First-principles data

HfZrZn$_2$Cu$_2$Al$_2$ (space group P-4m2, No. 115) by HSE06 hybrid DFT => N(E) within ~0.2 eV of E$_F$ 0.239 states/eV per atom